Simulation summary

crystal	symmetry	method	K_0 [GPa]
Pd₂Si	Fm3̄m	MACE-MPA-0 (machine-learned potential)	137
Al₄AgRhY₂	Amm2	DFT-PBEsol	97